Simulation summary

r²SCAN predicts that BaAl2O7B2 in #155 has a basal-plane hole effective mass of 13 m0 and a hole mass parallel to the c-axis of 4.0 m0.